Calculated properties

single Co adatom on Ru(1 ML, pseudomorphic)/Mo(110); transition-state theory on PBEsol (remark: not checked against measurements; the adatom is partly embedded, or the surface buckles under it; probably depends on the cell's size; the added element's arrangement is assumed; the prefactor is assumed, and may be tenfold off); exchange frequency per pathway with a surface atom at 25 °C 3000 s⁻¹; exchange frequency per pathway with a surface atom at 100 °C 280000 s⁻¹; exchange frequency per pathway with a surface atom at 250 °C 5.4e+07 s⁻¹; exchange frequency per pathway with a surface atom at 400 °C 1.1e+09 s⁻¹
individual cobalt adatom on a two-monolayer pseudomorphic rhodium film on Cu(111); transition-state theory on PBEsol with r2SCAN+rVV10's prefactor (remark: not checked against measurements; a lower route may have been missed; probably depends on the cell's size; the added element's arrangement is assumed; the prefactor is assumed, and may be tenfold off); exchange frequency per pathway with a surface atom at 25 °C 0.0047 s⁻¹; exchange frequency per pathway with a surface atom at 100 °C 4.3 s⁻¹; exchange frequency per pathway with a surface atom at 250 °C 10000 s⁻¹; exchange frequency per pathway with a surface atom at 400 °C 790000 s⁻¹